Formula  Space group  Case  Theory  Remark  top zone-centre optical mode [cm^-1]
tetragonal LuScO2Br2  P4mm  under biaxial strain of -3.6% in the (001) plane  SevenNet-l3i5+D3(BJ) (machine-learned potential)  without LO-TO splitting  606
cristobalite-like boron phosphate  -  -  GGA-PBE  without LO-TO splitting  1090